Simulation summary

wurtzite GaN (P63mc), Al on Ga's site next to Mg on Ga's site, charge 0, spin 1/2, about C1 symmetry, nucleus: Ga with 4 N at 1.90 to 1.96 Å, 1.9 Å from the atom with the most spin | r2SCAN on HSE06 geometries (remark: may not be the lowest state of this charge; not fully relaxed; the cell is far too small for this state; the isotropic part lacks core polarization; in a test radical the isotropic part was over 25% off the all-electron value) | ⁶⁹Ga isotropic hyperfine coupling -27.5 MHz | ⁶⁹Ga anisotropic hyperfine parameter b (A∥ = a + 2b) 0.91 MHz